(11-20) TiMnCo4Ge2 surface (space group R-3m)
functional: r2SCAN
work function: 4.46 eV

NiTh4N4 (space group I4/mmm), (110) surface, no spin
functional: r2SCAN
work function: 2.36 eV

(301) NbFe4Si2 surface (space group P42/mnm)
functional: r2SCAN
work function: 4.27 eV

(010) Sc6Hf2H15 surface (space group Imm2)
functional: r2SCAN
work function: 2.51 eV